DFT results

crystal	space group	method	remark	result	experiment
Cu$_4$MnS$_7$Si$_2$	No. 5	HSE06	-	theoretical smallest valence-to-conduction band separation at the same k-point 2.70 eV	-
AgCr$_2$O$_6$	No. 2	HSE06	-	theoretical smallest valence-to-conduction band separation at the same k-point 1.91 eV	-
Br$_2$HfI$_4$In$_2$	No. 12	HSE06	-	theoretical smallest valence-to-conduction band separation at the same k-point 2.91 eV; theoretical fundamental gap including spin–orbit effects 2.61 eV; theoretical E$_g$^dir (with SOC) 2.76 eV	-
BaThWN4	P21/m	HSE06	-	theoretical smallest valence-to-conduction band separation at the same k-point 3.37 eV; theoretical fundamental gap including spin–orbit effects 3.38 eV; theoretical E$_g$^dir (with SOC) 3.38 eV	-
(H3O)TcO4	P1	HSE06	-	theoretical smallest valence-to-conduction band separation at the same k-point 4.71 eV; theoretical fundamental gap including spin–orbit effects 4.64 eV	-
Zn2SeS	P3m1	HSE06	-	theoretical smallest valence-to-conduction band separation at the same k-point 2.66 eV; theoretical fundamental gap including spin–orbit effects 2.54 eV; theoretical E$_g$^dir (with SOC) 2.54 eV	-
AsLiOTh	No. 129	HSE06	-	theoretical smallest valence-to-conduction band separation at the same k-point 1.18 eV; theoretical fundamental gap including spin–orbit effects 0.93 eV; theoretical E$_g$^dir (with SOC) 0.99 eV	-
HgK$_2$Se$_4$Sn	No. 121	HSE06	-	theoretical smallest valence-to-conduction band separation at the same k-point 2.47 eV; theoretical fundamental gap including spin–orbit effects 2.34 eV; theoretical E$_g$^dir (with SOC) 2.34 eV	HgK2Se4Sn (tetragonal): band gap 2.01 eV
cubic La2O3	Ia-3	HSE06	-	theoretical smallest valence-to-conduction band separation at the same k-point 5.09 eV; theoretical fundamental gap including spin–orbit effects 4.91 eV	La2O3 (C-form, Ia-3): optical gap 5.6 eV (film, onset of strong absorption, UV absorption edge)
CsCuS	No. 62	HSE06	-	theoretical smallest valence-to-conduction band separation at the same k-point 2.54 eV; theoretical fundamental gap including spin–orbit effects 2.53 eV	-
F$_4$Fr$_2$O$_2$Te	No. 12	HSE06	-	theoretical smallest valence-to-conduction band separation at the same k-point 4.93 eV; theoretical fundamental gap including spin–orbit effects 4.89 eV; theoretical E$_g$^dir (with SOC) 4.89 eV	-
O$_{12}$Pm$_6$Te	No. 148	r²SCAN	4f levels left out	theoretical smallest valence-to-conduction band separation at the same k-point 3.53 eV; theoretical fundamental gap including spin–orbit effects 3.35 eV; theoretical E$_g$^dir (with SOC) 3.53 eV	-